Computed values

- amorphous In-Ga-Zn-O (In:Ga:Zn = 2:1:1), O atom (bonded to 3 In and 1 Ga; 2.75 Å from the defect) at interstitial H (charge -1; as H on metal; nearest metals Zn at 1.5 Å, Ga at 2.1 Å, In at 2.6 Å, In at 3.2 Å and Ga at 3.5 Å): HSE06 on r2SCAN geometries (remark: such values missed their lab check; a learned potential made the glass; usually not the lowest form at this charge; the sign means little, as η is near 1) ¹⁷O NMR quadrupolar coupling parameter C_Q -2.73 MHz
- non-crystalline HfO2 with 6.7 surface OH groups per square nanometer, reaction EtI → I* + C2H5* (EtI = iodoethane), in-plane cell area 1.19 nm²: r2SCAN+rVV10 (remark: this method missed its lab check on barriers; one patch of a glass that a learned potential made) activation energy from the adsorbed state 1.06 eV, energy of the transition state with respect to the separated reactants 0.23 eV
- the reaction Mo(C6H6)(CO)3* → Mo(C6H6)(CO)2* + CO* on Mo(110): RPBE//rev-vdW-DF2 (remark: this method puts whole depositions too far uphill) reaction energy relative to isolated adsorbed species, without coadsorbate interactions -0.39 eV
- (101) surface of α-cristobalite SiO2 with a single-silanol density of 4.9 nm⁻², C atom (in C4H13N2OZr; bonded to 3 H and N; C-N 1.47 Å; one of 3 alike) of the adsorbed product of the step O-Zr(NMe2)3* + H2O → O-Zr(NMe2)2(OH)* + HNMe2 (earlier: Zr(NMe2)4 binds at O-H and loses NMe2 as HNMe2), adsorbate coverage of 0.61 per nm²: r2SCAN ΔSCF on r2SCAN+rVV10 geometries (remark: not checked against measurements; the product may have lower forms) binding-energy shift of the C 1s photoelectron peak relative to the C site bonded to 3 H and N in the gas-phase TDMAZ precursor 0.05 eV, C 1s initial-state CLS (vs. C bonded to 3 H and N in gas-phase TDMAZr) 0.58 eV, final-state (screening) part of the C 1s shift (relative to C bonded to 3 H and N in gaseous Zr(NMe2)4) -0.53 eV
- reaction cyclo[C(CH3)CH2CH2CHCH]* → MeCpH* + H* on Rh(111), MeCpH: 1-methylcyclopentadiene: r2SCAN+rVV10//rev-vdW-DF2 (remark: the same calculation in rev-vdW-DF2 missed its lab check; the saddle is mainly another motion than the bond's breaking; the slab's lower magnetic state isn't used) ETS − EIS, with the adsorbed reactant as initial state 0.42 eV
- initially clean anatase TiO2(101) after substitution of 7.8 O atoms per nm², each by 2 F, removal of one surface atom as TiF4(g), 1.16 nm² slab cell: HSE06//r2SCAN+rVV10 (remark: not checked against measurements; a rebuilt layer, which a real surface needn't reach; an upper bound) energy cost of removal at the easiest site found, with any ligands abstracted from the surface 0.78 eV
- Al3Y [P63/mmc], Cl on Al's site: RPBE (remark: not checked against measurements) formation energy relative to the most stable Cl site in the extreme Al-rich limit, where a native defect has zero formation energy 0.21 eV, formation energy relative to the most stable Cl site in the extreme Y-rich limit, where a native defect has zero formation energy 0.00 eV, formation energy above that of the most favorable Cl site, for chemical potentials at the middle of their allowed range 0.00 eV
- TiCl4 on amorphous Al2O3 with 7.2 OH/nm², molecularly adsorbed at 0.90 per nm²: r2SCAN+rVV10 (remark: one small patch, and a learned potential made the glass; the surface is metastable, as it has a lower form) closest bonding distance of adsorbate Ti to surface O 2.12 Å, largest Δr(Ti–Cl) upon adsorption 0.136 Å
- polar Pca2₁ phase of Hf0.5Zr0.5O2 with 6.25 cat.% Ce, (111) thin film, in-plane biaxial strain +1%, one Hf15Zr15Ce2O64 quasirandom supercell, homogeneous ferroelectric switching along the polar/spacer layer-exchange path: HSE06 on r2SCAN+rVV10 geometries (remark: not checked against measurements; may be too low, as this method's own top may lie elsewhere; another path to the same state is lower) activation barrier for ferroelectric switching 50.1 meV per formula unit
- the gas-phase dissociative ionization e⁻ + nPrNH2 → C2H5 + CH2NH2⁺ + 2 e⁻, parent molecule: propylamine: r2SCAN-D4//ωB97X-D3(BJ) thermochemical threshold at 0 K 9.49 eV
- SiH3SiH* on mixed Ru/Si-terminated RuSi(110) (CsCl structure): rev-vdW-DF2 (remark: a bond is so stretched that an adsorbate may be little more than its pieces) net atoms-in-molecules (AIM) charge of the adsorbate 0.52 e, adsorption-induced work function shift Δφ for a surface area of 0.97 nm² per adsorbate -0.29 eV, largest harmonic frequency of the adsorbed species 2110 cm^-1
- beta-Si3N4 [#176], As at the N position (As(N)), 3-coordinate N site, mean N–Si bond length 1.74 Å, spin-only moments 1 μB (charge -1) and 0 μB (charge -2), charge -2 in a higher-lying local minimum: DD-r2SCAN + one-dimensional multiphonon theory with HSE06 coupling (remark: one charge is never the lowest (negative U); such values missed their lab check badly, and real capture can be far faster) direct nonradiative multiphonon electron capture cross section at T = 300 K, initial charge state -1 2.1e-17 cm²
- non-crystalline InGaZnO4 carrying 6.9 OH per nm² of surface, O atom (in CH3O; bonded to C, and to Ga of the surface; accepting an H bond from O) of reacted MeOH (split into CH3O (on Ga) and H (on O)), adsorbate coverage of 0.86 per nm²: r2SCAN ΔSCF on r2SCAN+rVV10 geometries (remark: not checked against measurements; one small patch, and a learned potential made the glass; the surface is metastable, as it has a lower form; other products may be lower) O 1s XPS chemical shift referenced to gaseous methanol (O bonded to H and C) -3.12 eV, initial-state part of the O 1s shift (relative to O bonded to H and C in gaseous MeOH) -0.73 eV, final-state (screening) part of the O 1s shift (relative to O bonded to H and C in gaseous MeOH) -2.39 eV
- the gas-phase dissociative electron attachment e⁻ + BCl2(OSiMe3) → BCl(OSiMe3) + Cl⁻: B2GP-PLYP-D3(BJ)//ωB97X-D3(BJ) (remark: not checked against measurements) thermochemical threshold at 0 K 1.57 eV
- clean Ru(0001), tetrakis(dimethylamido)hafnium adsorbed on a full inhibitor layer of butanoic acid (bound by nPrCOOH → C4H7O2* + ½ H2; 6.3 per nm²), in-plane cell area 1.57 nm²: r2SCAN+rVV10 (remark: not checked against measurements) energy change on adsorption of the intact molecule (negative if bound) -0.57 eV
- reaction SiH2Br* → SiH2* + Br* on Si-terminated ZrSi2(021) (axes c < a < b): harmonic transition-state theory on optB88-vdW//rev-vdW-DF2 (remark: the same calculation in rev-vdW-DF2 missed its lab check on barriers) log10 k_fwd (s⁻¹) at 200 °C 8.1, log10 k_fwd (s⁻¹) at 300 °C 8.9, log10 k_fwd (s⁻¹) at 400 °C 9.5, base-10 logarithm of the per-site reverse rate constant in s⁻¹ at 300 °C and unit coverages 3.8
- cubic indium arsenide (InAs) [#216], coherent (111) twin boundary, rotational twin, p-type, carrier concentration 10×10^20 cm^-3: LDA on r2SCAN geometries (remark: not checked against measurements) fault energy per unit area 17.4 mJ/m²
- gas-phase reaction AsH3 → AsH2 + H: a collision-limit estimate on ωB97M-V//PBE0-D3(BJ) (remark: not checked against measurements) log10 of an upper bound on the high-pressure rate constant in s⁻¹ at 200 °C -17.0, log10 of an upper bound on the high-pressure rate constant in s⁻¹ at 300 °C -11.1, log10 of an upper bound on the high-pressure rate constant in s⁻¹ at 400 °C -7.0
- C2H4* → CH2CH* + H* on Al/Co-terminated CoAl(110): rev-vdW-DF2 (remark: not checked against measurements) reaction energy relative to isolated adsorbed species, without coadsorbate interactions -0.20 eV
- ZrAl3-type Pd3Mg, cell and coordinates from the r²SCAN meta-GGA: LAK Fermi velocity averaged over the Fermi surface 5.33 ×10⁵ m/s
- glassy Al2SiO5, one H2 molecule, energetically preferred site in one glass model, centered 2.68 Å from the nearest atom of the unperturbed network, closest approach H–O at 2.50 Å, guest at rest: r2SCAN+rVV10 (remark: a learned potential made the glass) highest harmonic vibrational wavenumber of the guest in the rigid glass 4300 cm^-1, 2nd highest harmonic frequency from the guest-only partial Hessian 500 cm^-1, 3rd highest harmonic frequency of the guest (host atoms fixed) 440 cm^-1, 4th highest harmonic vibrational wavenumber of the guest in the rigid glass 330 cm^-1, 5th highest harmonic vibrational wavenumber of the guest in the rigid glass 240 cm^-1, 6th highest harmonic vibrational wavenumber of the guest in the rigid glass 170 cm^-1
- the gas-phase dissociative ionization e⁻ + SnH2Br2 → SnH2Br + Br⁺ + 2 e⁻: CCSD(T)//ωB97X-D3(BJ) (remark: not checked against measurements) thermochemical threshold at 0 K 14.99 eV
- substitutional Nb on the W site in freestanding WSi2N4 monolayer: HSE06 (remark: not checked against measurements) neutral formation energy from bcc Nb and bcc W -0.29 eV
- cubic Y2O3 [#206], missing O atom (v(O)), total magnetization (μB): 0 for q = +2, 1 for q = +1: DD-r2SCAN (+1/+2) charge transition level above the VBM 3.65 eV, (+1/+2) charge transition level below the CBM 3.17 eV